At the LDA level, the (10-10) surface of Ru2Ir [P-3m1] (9.4 Å film) shows a surface energy γ of 3.74 J m⁻².
According to r2SCAN+rVV10, iron at the selenium position (Fe_Se) (site 1 of 2) in ε-InSe [P-6m2, #187] (substituted fraction x = 1/16) has a unit-cell parameter a of 4.018 Å, a lattice parameter c of 16.29 Å, a mean dopant-site bond length (CN = 3) of 2.778 Å and a relative change in volume per atom of -3.349 %.
According to HSEsol, silicon at the oxygen position (Si_O) in cubic Fe3O4 (Si doping level: 6.25%) has a N(E) within ~0.4 eV of E_F of 0.037 states/eV per atom, a spin polarization around the Fermi energy of -98.95 %, a cell spin magnetic moment of 46 μB and a largest single-site spin moment (m_max) of 4.091 μB.
According to HSE06+D3(BJ), a neutral indium antisite on the aluminum site (In_Al) in InAlSe3 [Cmc2_1, #36] (30-atom supercell, elemental reference states) (remark: doubtful: it includes the strain energy of another functional's geometry) has a ΔE_f of 0.81 eV.
At the PET-OMAD-S (machine-learned potential) level, BiAs7Se12 [Pm, #6] shows a formation enthalpy of -0.13 eV per atom.
According to HSE06, the (11-20) surface of Ti4BiN2S [P-6m2] (4.8 Å film) has a work function of 3.74 eV.
At the SCAN+rVV10 level, tantalum at the gold position (Ta_Au) in beta-Ti3Au [Pm-3n, #223] (substituted fraction x = 1/8) (remark: doubtful: it includes the strain energy of another functional's geometry) shows a substitution energy of 3.02 eV.
At the LDA level, the (110) surface plane of CrGeO4 [I4_1md, #109] (slab thickness = 6.6 Å) shows a total magnetic moment per atom of 0.33 μ_B/atom.